First-principles data

TaIr2WO8 (Cmm2)
functional: GGA-PBE
near-Fermi-level density of states (DOS, window half-width ≈ 0.4 eV): 0.271 states/eV per atom